AlScIn2O4 [P-3m1] by PBE -> mass density 5.638 g/cm3, mean nearest-neighbour distance 2.103 angstrom, unit-cell parameter a 3.062 angstrom, lattice constant c 13.26 angstrom, mean In-site bond distance (CN = 2) 2.290 angstrom